## orthorhombic GaSc₂Zr (Pmmm)
PBEsol results
B_0: 77 GPa

## rhombohedral MoO₆TiV₂ (R3), +2.4% (112̄0) biaxial strain
HSE06 results
remark: doubtful
highest spin magnetic moment among all atomic sites: 2.256 Bohr magnetons